Computed values

a single Cu atom inserted into an organosilicate glass network (SiCOH) with a 2:3 ratio of methyl groups to Si atoms (mean over cells' lowest sites) was studied in PBEsol on r²SCAN geometries (remark: not checked against measurements; the glass is a bond-switching model; inside a band), where its (2+/+) charge transition level above the VBM equals -0.40 eV.

an adatom of H on free-standing monolayer 1T-ZrSe2 was studied in r²SCAN+rVV10 with spin–orbit coupling (remark: a shallow level, mostly set by the cell's size; depends on the cell's size; such values missed their lab check), where its (+/0) charge transition level above the VBM equals 0.51 eV, its (+/0) charge transition level below the CBM equals 0.18 eV and its position of the +1/0 defect transition level relative to E_vac equals -5.32 eV.